Q: What does r2SCAN give for Ba4CuIr2O9 [P1]?
A: The atomic volume is 15 Å³/atom.

Q: What does HSE06 give for trigonal TlVTeO₆ [P312]?
A: The computed direct gap Eg^dir is 1.26 eV, the computed Eg^SOC is 1.25 eV and the computed direct band gap with SOC is 1.25 eV.

Q: What does r²SCAN+rVV10 give for orthorhombic MgTl₂Po₂ [Ibam]?
A: The atomic volume is 36 Å³/atom.

Q: What does r2SCAN give for tetragonal Mn₆CoRh [P4/mmm]?
A: The average interband ε₂ between 800 and 2500 nm is 27.